The (110) surface of Mo2C (Pbcn) (7.4 Å film) was studied in HISS, where its density of states within about 0.2 eV of the Fermi energy equals 0.477 states/eV per atom. CsCl-type CaPd (Pm-3m) was studied in HISS, where its density of states within about 0.2 eV of the Fermi energy equals 0.297 states/eV per atom. A slab model of the (11-20) surface of SrAl (~9 Å thick) was studied in BEEF-vdW, where its density of states within about 0.2 eV of the Fermi energy equals 1.078 states/eV per atom. Within DFT (PBEsol), orthorhombic HfAu4Ga (Cmmm, #65) is found to have a density of states within about 0.2 eV of the Fermi energy of 0.245 states/eV per atom, a Hill shear modulus of 29.72 GPa, a VRH Young's modulus of 83.90 GPa, a νH of 0.411, a longitudinal sound speed in the polycrystalline material of 3.448 km/s and a S-wave velocity of the polycrystalline material of 1.338 km/s. The (11-20) surface plane of rhombohedral Sc4NiCu2Ga (R-3m, #166) (4.5 Å thick) was studied in HSE06 hybrid DFT, where its density of states within about 0.2 eV of the Fermi energy equals 0.688 states/eV per atom. The (10-11) surface plane of rhombohedral Co2CuSn4 (R-3m, #166) (3.5 Å thick) was studied in vdW-DF-C09 (remark: doubtful), where its density of states within about 0.2 eV of the Fermi energy equals 0.839 states/eV per atom. Within DFT (PBEsol), the (110) surface plane of monoclinic Fe7Ga3 (C2/m, #12) (10.5 Å thick) is found to have a density of states within about 0.2 eV of the Fermi energy of 0.754 states/eV per atom and a largest single-site spin moment (m_max) of 2.709 μ_B. Within rVV10, VSnPtSe6 (Cm) is found to have a density of states within about 0.2 eV of the Fermi energy of 0.485 states/eV per atom, an electron spin polarization in an energy window around EF of 65.58 % and a largest single-site spin moment (m_max) of 1.346 μ_B. Within HSE06 hybrid DFT, the (110) surface plane of cubic GdCu2In (Fm-3m, #225) (7.0 Å thick) is found to have a density of states within about 0.2 eV of the Fermi energy of 0.429 states/eV per atom, an electron spin polarization in an energy window around EF of 9.67 % and a largest single-site spin moment (m_max) of 7.214 μ_B. A (100) film of MnAu3 (about 8 Å thick, with Cu for the outermost Au) was studied in DFT (PBEsol), where its density of states within about 0.2 eV of the Fermi energy equals 0.491 states/eV per atom, its electron spin polarization in an energy window around EF equals -32.89 % and its largest single-site spin moment (m_max) equals 4.192 μ_B. Within r2SCAN+SOC, rock salt DyS (remark: not the ground state) is found to have a density of states within about 0.2 eV of the Fermi energy of 2.054 states/eV per atom, a largest single-site spin moment (m_max) of 4.283 μ_B and a maximum absolute local orbital moment of 0.974 μ_B. tetragonal Ti4TaAl5 (P4/mmm, #123) was studied in HISS, where its density of states within about 0.2 eV of the Fermi energy equals 0.453 states/eV per atom.